AuSbAs (space group P213); r2SCAN; calculated energy gap: 0.00 eV
In4AsP3 (space group Amm2); DD-r²SCANH with spin-orbit coupling; calculated energy gap: 1.17 eV
In4BaTe7 (space group Pc); HSE06; calculated energy gap: 1.82 eV
Al2PbO4 (space group Ama2); DD-r²SCANH with spin-orbit coupling; calculated energy gap: 6.29 eV
half-Heusler MgLiSb; evGW0; calculated energy gap: 2.20 eV
MgAlO4B (space group Ccc2); r2SCAN; calculated energy gap: 5.42 eV
Ag7Pt5 (space group P-3m1); vdW-DF3-opt2; calculated energy gap: 0.00 eV
WScC2 (space group I41/amd); r2SCAN; calculated energy gap: 0.00 eV